{"formula": "TaCuAl2", "sg": "I-4m2, no. 119", "xc": "DFT (PBE)", "density of states at the Fermi energy [states/eV per atom]": 0.718, "Fermi-surface average of vF [10⁵ m/s]": 3.608}
{"formula": "WReO6", "sg": "P4/mmm, no. 123", "case": "at 6 GPa", "xc": "revTPSS", "density of states at the Fermi energy [states/eV per atom]": 0.160}
{"formula": "rock-salt CdTe", "sg": "Fm-3m", "xc": "DFT-LDA", "density of states at the Fermi energy [states/eV per atom]": 0.514, "Fermi-surface average of vF [10⁵ m/s]": 5.666}
{"formula": "Cd5Ga3", "sg": "R-3m, no. 166", "xc": "DFT (PBEsol)", "remark": "doubtful", "density of states at the Fermi energy [states/eV per atom]": 0.284}
{"formula": "Ti4In2BO", "sg": "P-3m1, no. 164", "xc": "r2SCAN meta-GGA", "density of states at the Fermi energy [states/eV per atom]": 0.546}
{"formula": "Zr4In2BO", "sg": "P-3m1, no. 164", "xc": "DFT (PBEsol)", "density of states at the Fermi energy [states/eV per atom]": 0.436}
{"formula": "YHfC2", "sg": "R-3m", "xc": "DFT-LDA", "density of states at the Fermi energy [states/eV per atom]": 0.472, "Fermi-surface average of vF [10⁵ m/s]": 6.058}
{"formula": "InBi", "sg": "F-43m", "xc": "r2SCAN meta-GGA", "density of states at the Fermi energy [states/eV per atom]": 0.023}